Simulation summary

Q: What does AM05 give for As₂GaIn (space group P-4m2) (remark: doubtful: it includes the strain energy of another functional's geometry)?
A: The formation energy per atom is -0.27 eV per atom.

Task: estimate the HSE result for a neutral Sb vacancy in Zr4Sb2AsP (space group P-3m1) (32-atom cell, from the pure elements) (remark: doubtful: it includes the strain energy of another functional's geometry).
Answer: energy of formation 3.70 eV